DFT results

[AM05] VNbO4 (C2/m): theoretical bandgap energy = 0.00 eV